First-principles data

r²SCAN+rVV10 predicts that Ir(111) on AlF3(11−20) (rhombohedral trifluoride structure) (remark: this method failed a lab check: a work of adhesion's change between two substrates) has a work of separation of 0.29 J m-2, a work of adhesion (lesser of the work of separation and twice the metal surface energy) of 0.29 J m-2 and a contact angle θ of 154 deg.
r²SCAN with HSE06 band edges gives Rh3Se8 on AlN(000-1) (remark: this method failed its lab check) an n-type Schottky barrier of 3.50 eV and a p-type Schottky barrier of 2.11 eV.